crystal; system; functional; remark; result
the reaction Ir(CH2CHCH2)3* → Ir(CH2CHCH2)2(CH2CCH2)* + H* on Ir(211) precovered with 5.5 H per nm²; 1.82 nm² cell; harmonic transition-state theory on optB88-vdW//rev-vdW-DF2; "the same calculation in rev-vdW-DF2 missed its lab check on clean surfaces' barriers; may be too fast, as any rise to the separated fragments isn't counted"; "log10 of the forward rate constant in s⁻¹ (200 °C) 6.6; log10 of the forward rate constant in s⁻¹ (300 °C) 7.6; log10 of the forward rate constant in s⁻¹ (400 °C) 8.3"
reaction CH3CH(CH3)OH* → CH3C(CH3)OH* + H* on Mo(110) with 1.1 toluene per nm² preadsorbed; lateral cell area: 1.75 nm²; harmonic transition-state theory on rev-vdW-DF2; "this method missed its lab check on clean surfaces' barriers; may be too fast, as any rise to the separated fragments isn't counted"; "log10 of the forward rate constant in s⁻¹ (200 °C) 4.8; log10 of the forward rate constant in s⁻¹ (300 °C) 6.1; log10 of the forward rate constant in s⁻¹ (400 °C) 7.0"
reaction Ru(dmbd)(CO)3* → Ru(dmbd)(CO)2* + CO* on Ru(10-15) precovered with 1.2 dmbd per nm²; 1.69 nm² cell, dmbd: 2,3-dimethylbutadiene; harmonic transition-state theory on rev-vdW-DF2; "this method missed its lab check on clean surfaces' barriers; an adsorbed state may be short-lived; only an estimate, as no saddle converged; may be too fast, as any rise to the separated fragments isn't counted"; "log10 of the forward rate constant in s⁻¹ (200 °C) 7.9; log10 of the forward rate constant in s⁻¹ (300 °C) 8.6; log10 of the forward rate constant in s⁻¹ (400 °C) 9.0"
reaction Al(CH3CH(CH2)CH3)3* → Al(CH3CH(CH2)CH3)2* + CH3CH(CH2)CH3* on Al/Ni-terminated NiAl(110) precovered with 1.8 CH3CH(CH2)CH3 per nm²; lateral cell area: 1.64 nm²; harmonic transition-state theory on rev-vdW-DF2; "this method missed its lab check on clean surfaces' barriers; an adsorbed state may be short-lived; may be too fast, as any rise to the separated fragments isn't counted"; "log10 of the forward rate constant in s⁻¹ (200 °C) 10.9; log10 of the forward rate constant in s⁻¹ (300 °C) 11.2; log10 of the forward rate constant in s⁻¹ (400 °C) 11.4"
cyclo[C(O)CHCH2CHCHCHCHCH]* → cyclo[CCHCH2CHCHCHCHCH]* + O* on Rh(100); -; harmonic transition-state theory on optB88-vdW//rev-vdW-DF2; the same calculation in rev-vdW-DF2 missed its lab check on barriers; "log10 of the forward rate constant in s⁻¹ (200 °C) -0.6; log10 of the forward rate constant in s⁻¹ (300 °C) 1.8; log10 of the forward rate constant in s⁻¹ (400 °C) 3.6; log10 of the backward rate constant in s⁻¹ (300 °C, per site at unit coverages) 4.8"